Computed values

## MgPtPdSn (space group F-43m)
SevenNet-l3i5 (machine-learned potential) results
remark: without LO-TO splitting
top zone-centre optical mode: 217 cm⁻¹